* tetragonal ZnCdO2 (P4/mmm): MACE-MPA-0 (machine-learned potential) E_f -1.20 eV atom⁻¹